crystal, symmetry, theory, result
Cr3FeRh4 intermetallic, "I4/mmm, No. 139", r²SCAN, volume 13 Å³/atom
Sc2ReB6 (scandium rhenium boride), "Pbam, No. 55", r²SCAN, field gradient Vzz (Re) 10.2 ×10²¹ V/m²; field gradient's asymmetry (Re) 0.17; quadrupole coupling size (Re) 478 MHz; highest NQR line (Re) 143 MHz
Sr3Pd3In8 intermetallic, "C2/m, No. 12", r²SCAN, mean Bader basin volume (Sr) 19.6 Å³; mean Bader basin volume (Pd) 25.3 Å³; mean Bader basin volume (In) 26.0 Å³
Sc3Pd2Au2 intermetallic, "C2/m, No. 12", r²SCAN, states at Fermi level with spin-orbit coupling 0.66 per eV per atom
TiS2Cl2, "C2/m, No. 12", r2SCAN+rVV10, formation energy -1.4 eV/atom
MgIrGa4 intermetallic, "Pmma, No. 51", r²SCAN, interband ε2 (3 eV) 24; interband ε2 (5 eV) 8.2
SrIr intermetallic, "P63/mmc, No. 194", r2SCAN+rVV10, absorption of a small sphere in water (400 to 700 nm) 18 μm²/μm³; absorption of a small sphere in water (700 to 1350 nm) 11 μm²/μm³
Fe3Co, Cmcm, r²SCAN, log moment slope with log volume 0.39; hydrostatic bulk modulus 202 GPa